DFT results

## wurtzite-structure AlN containing 37.5 at.% magnesium and 12.5 at.% molybdenum relative to total cations, no applied stress, one SQS realization with cell contents Al<sub>24</sub>Mg<sub>18</sub>Mo<sub>6</sub>N<sub>48</sub>
hybrid DFT (HSE06) results
remark: not checked against measurements; an electronic state is unsure
a-axis lattice parameter: 3.265 Å
unit-cell parameter c: 5.021 Å